Calculated properties

BiSbSe2Te [P21/m]
functional: r2SCAN+D3(BJ)
minimum first-shell coordination distance d_min of Sb: 2.661 Å
largest Sb–ligand distance in the first coordination shell: 2.760 Å

B3PAsSb [Cm]
functional: DFT-r2SCAN
minimum first-shell coordination distance d_min of Sb: 2.213 Å
largest Sb–ligand distance in the first coordination shell: 2.276 Å

LiSeSbS [Pm]
functional: DFT-PBEsol
minimum first-shell coordination distance d_min of Sb: 2.387 Å
largest Sb–ligand distance in the first coordination shell: 2.387 Å

BeCdSn2SbAs3 [Cm]
functional: DFT-r2SCAN
minimum first-shell coordination distance d_min of Sb: 2.450 Å
largest Sb–ligand distance in the first coordination shell: 2.450 Å

Sb4S5 [P21]
functional: r2SCAN+D3(BJ)
minimum first-shell coordination distance d_min of Sb: 2.434 Å
largest Sb–ligand distance in the first coordination shell: 2.511 Å

indium(III) antimonide [Cmcm], (010)-plane biaxial strain: +1.2%
functional: DFT-r2SCAN
remark: doubtful: the k-mesh, or the interpolation on it, may be too coarse
minimum first-shell coordination distance d_min of Sb: 2.854 Å

SbTe5 [P2/m]
functional: DFT-r2SCAN
minimum first-shell coordination distance d_min of Sb: 3.096 Å
largest Sb–ligand distance in the first coordination shell: 3.131 Å